With r2SCAN+rVV10, we obtain for monoclinic tantalum triselenide in P2_1/m a mean Bader basin volume (Ta) of 12.9 Å³ and a mean Bader basin volume (Se) of 24.8 Å³.
Calculations on cubic BiCa6O8 in Fm-3m with DFT-r2SCAN yield an interband ε2 (3 eV) of 1.4 and an interband ε2 (5 eV) of 1.1.
Calculations on monoclinic C16H16ClNO2S2 in Pc with r2SCAN+rVV10 shifted to the HSE06 gap yield an onset of direct absorption at 1 per μm of 3.00 eV, a calculated onset above band gap of 0.06 eV, an onset of direct absorption at 10 per μm of 3.74 eV, a direct absorption at 589 nm of 0.00 per μm and an efficiency of an ideal solar cell 0.5 μm thick by direct absorption of 3.6 %.
Calculations on monoclinic Cl6KPbRb2 in P2_1/c with r2SCAN+rVV10 yield a mean Bader charge (Rb) of 0.87 e, a mean Bader charge (K) of 0.85 e, a mean Bader charge (Pb) of 1.50 e and a mean Bader charge (Cl) of -0.68 e.
With DFT-r2SCAN, we obtain for LaTaON2 in P1 a mean Bader charge (La) of 2.03 e, a mean Bader charge (Ta) of 2.69 e, a mean Bader charge (O) of -1.38 e and a mean Bader charge (N) of -1.67 e.
With r2SCAN+rVV10, we obtain for rhombohedral Br6Pb2Sr in R-3m a distance to the next valence band of 0.15 eV.
Calculations on monoclinic C6H6BFO2 in P2_1/c with r2SCAN+rVV10 shifted to the HSE06 gap yield a refractive index at 589 nm (at 46° from c) of 1.62, a refractive index at 589 nm (along b) of 1.77 and a refractive index at 589 nm (at 44° from a) of 1.92.
With r2SCAN+rVV10, we obtain for cubic CaLa3S4 in Pm-3m a formation energy of -2.4 eV per atom.